Computed values

| crystal | space group | method | remark | alloy formation enthalpy from the I4̄2m parent compounds Li₂Ag₂TiS₄ and Li₂Au₂TiS₄ [meV per atom] |
|---|---|---|---|---|
| TiAuAgLi₂S₄ | I222 | r2SCAN meta-GGA | doubtful: the cell and its end members may not have kept one structure | -0.399 |